DFT results

We ran r²SCAN+rVV10 on Ga2CrTe4 [P-3m1] (remark: the magnetic order is undecided) and found that its net magnetic moment μ is 0.53 Bohr magnetons per atom.

We ran the study of a defect (r²SCAN, against HSE06's band edges) on H$_{i}$ in Ba$_{2}$BiI [R$\bar{3}$m] and found that its ΔH$_{f}$ of the defect at E$_{F}$ = E$_{VBM}$ + E$_{g}$/2 in its most favorable growth limit is 1.26 eV.

We ran r²SCAN on CeCoSn$_{2}$ [P2$_{1}$/m] and found that its mean atomic volume is 23.3 Å3/atom.

We ran r²SCAN on Ta4C3 [P63/mmc] and found that its theoretical density is 14.51 g/cm³, its decomposition energy ΔE$_{d}$ (compound minus competing phases) is 37 meV atom⁻¹, its cohesive energy is 8.49 eV per atom and its N(E$_{F}$) is 0.23 per eV per atom.

We ran r²SCAN on LuSc$_{7}$RuPd$_{5}$CuAu [P4/nmm] and found that its bulk modulus is 116 GPa.

We ran r²SCAN+rVV10 on Li5Si2 [R-3m] and found that its theoretical density is 1.52 g/cm³, its decomposition energy ΔE$_{d}$ (compound minus competing phases) is -7 meV atom⁻¹, its cohesive energy is 2.82 eV per atom and its N(E$_{F}$) is 0.14 per eV per atom.

When La$_{2}$MgSiN$_{4}$ [P2$_{1}$/m] is calculated with r²SCAN+rVV10, the bulk modulus is 142 GPa.

When HfCo3 [Cmcm] is calculated with r²SCAN, the formation energy from the elements is -0.09 eV per atom.

We ran PBEsol on Nb$_{7}$C$_{6}$ [R$\bar{3}$] and found that its net magnetic moment μ is 0.00 Bohr magnetons per atom.

When RbNi$_{15}$N$_{3}$ [Cmmm] is calculated with r²SCAN, the bulk modulus is 77 GPa.

We ran r²SCAN+rVV10 on Mg$_{12}$Zn$_{3}$ReTe$_{16}$ [I$\bar{4}$3m] and found that its net magnetic moment μ is 0.00 Bohr magnetons per atom.

We ran r²SCAN on WMoCo$_{2}$B$_{2}$ [Pmn2$_{1}$] and found that its bulk modulus is 343 GPa.

When Ti$_{3}$IrO (1 0 1) [Pnma] is calculated with r²SCAN, the surface energy per unit area is 2.16 J/m2.

When KHf$_{2}$N$_{3}$ [P6$_{3}$/mmc] is calculated with r²SCAN, the theoretical density is 8.75 g/cm³, the decomposition energy ΔE$_{d}$ (compound minus competing phases) is -135 meV atom⁻¹ and the cohesive energy is 6.27 eV per atom.

When KBa$_{7}$Bi$_{2}$SbTe$_{3}$ [P1] is calculated with r²SCAN+rVV10, the mean atomic volume is 41.1 Å3/atom.

We ran r²SCAN on CsHf$_{12}$N$_{15}$ [P$\bar{3}$1m] and found that its theoretical density is 9.80 g/cm³, its decomposition energy ΔE$_{d}$ (compound minus competing phases) is 50 meV atom⁻¹, its cohesive energy is 7.09 eV per atom and its N(E$_{F}$) is 0.14 per eV per atom.